As-doped Σ5 (210)[001] symmetric tilt grain boundary of bcc Mo, Mo-site substitution at the loosest site, GB area per solute 0.89 nm²
functional: r2SCAN
remark: this method missed its lab check
solute segregation energy, referenced to a substitutional site in bulk Mo (negative values favour segregation): -0.25 eV